DFT results

- HfCuGe (space group P63/mmc): HSE06 mean atomic volume 16 Å3/atom
- CaYRh4 (space group F-43m): TM mean atomic volume 18 Å3/atom